DFT results

At the HSE level, trigonal Ta2Mo2S7Se [No. 156] shows a calculated bandgap energy of 0.00 eV.

According to SCAN, monoclinic Rb2SeBr4I2 [No. 12] has a calculated bandgap energy of 1.46 eV.

At the GGA-PBEsol level, tetragonal HfTeH2 [No. 107] shows a static relative permittivity of 12.1.

At the AM05 level, orthorhombic LuScN2 [No. 65] shows a DOS within ~0.4 eV of E_F of 0.051 states/eV per atom.

According to r2SCANh, tetragonal ordered Ge0.25Si0.75 [No. 115] has a calculated smallest valence-to-conduction band gap at the same k-point of 1.280 eV.

At the GGA-PBEsol level, orthorhombic La2In3AgS8 [No. 44] shows a highest zone-center phonon frequency of the computed cell of 325.1 cm⁻¹ and a mixing energy relative to La5AgS8 and In5AgS8 in the F-43m structure of 63.49 meV/atom.

According to HSE, monoclinic CrAu4 [No. 12] (+4.5% (001) biaxial strain, out-of-plane dimension fixed) has a calculated bandgap energy of 0.00 eV.

At the MS-B86bl level, rhombohedral Ba2CoGa [No. 160] (ε_[11-20] = +1%, uniaxial) shows a volume of 36.1 Å^3/atom.

According to EAM (force field), cubic MgPd2Ag [No. 225] has a lowest optical-branch frequency at the BZ center (negative for an imaginary mode) of 123.1 cm⁻¹.

At the r²SCAN level, hcp cadmium metal (at 1.5 GPa) shows a volumetric change of -2.864 %.

At the PET-OMat-S (machine-learned potential) level, monoclinic Li2WOF5 [No. 8] (remark: without LO-TO splitting) shows a highest optical phonon frequency at Γ of 882 cm⁻¹.

At the BLYP level, Fe2Co3Pd [P4mm] (remark: doubtful: it includes the strain energy of another functional's geometry) shows a ΔH_f of 0.05 eV per atom.